## MgAu3Cu (space group C2/c)
r²SCAN+rVV10 results
density of states within about 0.4 eV of the Fermi energy: 0.282 states/eV per atom

## MgZn2P2 (space group P-3m1)
WC results
effective mass of electrons: 0.20 m_e

## TiCu2, (10-10) surface slab, ~7 Å thick, outermost Cu replaced by Co
DFT-r2SCAN results
remark: doubtful
magnetic moment per atom: 0.30 μ_B/atom

## magnesium hafnate (MgHfO3) (space group R-3), neutral Hf_Mg, 40-atom cell, μ_i = μ_i(pure element)
DFT (LDA) results
remark: doubtful: it includes the strain energy of another functional's geometry
defect formation enthalpy ΔH_f: 1.81 eV

## VRh5(010) (space group Cmmm), 22.5 Å thin film
SevenNet-l3i5 (machine-learned potential) results
surface energy σ: 1.76 J m-2

## TiCr6P4 (space group P-6m2)
DFT-r2SCAN results
E_form: -0.40 eV/atom

## TiMoB4 (space group P6/mmm), O_B, 1 in every 16 substituted
DFT-r2SCAN results
ΔE_sub: 1.05 eV

## CsAgPSe3 (space group P2_1/c), neutral Li_i, 24-atom simulation cell
DFT-r2SCAN results
greatest distance moved by any host atom: 1.609 Å